Computed values

According to rigid-ion Morse (force field), Mg2ZrTiO6 (P4/mmm) has a volume of 12.7 Å³/atom.
According to PBEsol, Al₆PAs₂Sb₃ (Pm, no. 6) has a mean electron effective mass of 0.17 m_e.